ordered Ta₀.₅Nb₀.₅WCN in Pmm2, no. 25, +3% equibiaxial strain in (001)
functional: PBE
electronic density of states near the Fermi level (within about 0.2 eV): 0.086 states/eV per atom

NbSSe in P-6m2, P-6m2 order with 35% unlike pairs
functional: LDA
remark: doubtful: it includes the strain energy of another functional's geometry
formation energy: -1.07 eV/atom

ordered Hg₀.₁₂₅Zn₀.₈₇₅Te in Pm, no. 6
functional: PET-OMat-S+D3(BJ) (machine-learned potential)
volume: 29.0 Å^3/atom

Co₄HfNbSi₄ (cobalt hafnium niobium silicide) in Cmmm, no. 65, +1.6% equibiaxial strain in (010)
functional: PBE
largest Hf–ligand distance in the first coordination shell: 3.045 Å
strain component in the direction normal to (010): -1.221 %

wurtzite gallium(III) nitride in P6₃mc, no. 186, +1% equibiaxial strain in (0001)
functional: HSE06@PBE
theoretical lowest direct bandgap: 3.085 eV
observed: unstrained GaN (2H, P63mc): band gap = 3.4 eV

ordered Mg₀.₇₅Zn₀.₂₅O in Cmmm, no. 65
functional: rigid-ion Morse (force field)
volume: 9.4 Å^3/atom

Ag-In-Sn compound Ag₂InSn in P6̄m2, no. 187, uniaxial ε_[0001] = +1.5%, ε⊥ = 0
functional: PBE
mean NN distance: 3.016 Å
shortest Ag–neighbor distance in the first coordination shell: 2.992 Å
largest Ag–ligand distance in the first coordination shell: 3.318 Å

WMoO6 in P21
functional: SevenNet-l3i5 (machine-learned potential)
VRH shear modulus G: 48.59 GPa
isotropic Young's modulus in the Voigt–Reuss–Hill (VRH) scheme: 111.7 GPa
Poisson's ratio (Voigt–Reuss–Hill average): 0.149
longitudinal wave velocity of the polycrystalline aggregate: 4.678 km s⁻¹
aggregate shear-wave velocity VS: 3.005 km s⁻¹
θD from elastic constants: 402.9 K

BaLa₂Cu₂O₆ (barium lanthanum copper oxide) in I4/mmm, no. 139
functional: SevenNet-0 (machine-learned potential)
volume: 14.4 Å^3/atom

titania (TiO₂) in P4₂/nmc, no. 137, same cell size and shape as ZrO₂
functional: HSE06
theoretical band gap Eg: 3.06 eV
observed: unstrained TiO2 (phase not stated): band gap = 3.1 eV (approximate)

silver(I) selenide (Ag₂Se) in Fm3̄m, no. 225
functional: LDA
theoretical band gap Eg: 0.00 eV
observed: Ag2Se (P212121): band gap = 0.08 eV (293 K)

Sn₄Si₄C₅Ge₃ in P3m1, no. 156
functional: rev-vdW-DF2
electronic density of states near the Fermi level (within about 0.4 eV): 0.153 states/eV per atom